Calculated properties

PBEsol predicts that copper-site iron in Cu3Sn [P6_3/mmc, hexagonal] (site fraction 1/18) has a lattice constant a of 5.482 Å, a lattice constant c of 4.252 Å, a mean distance from the doped site to its 12 nearest neighbours of 2.677 Å and a change in volume per atom of -0.108 %.
HSE06@PBE gives a 2D slab of PdPtCl4 [Pc, monoclinic] (layer number N = 1) (remark: doubtful) an electron affinity of 4.77 eV.
PBE0 predicts that Sc2AlInSi4O14 [C2, monoclinic] has a computed band gap of 6.61 eV.
PBE predicts that the (0001) facet of β-Si3N4 (5.9 Å slab) has an electron affinity of 3.88 eV. When Si3N4 (amorphous) is measured, the electron affinity is 2 eV.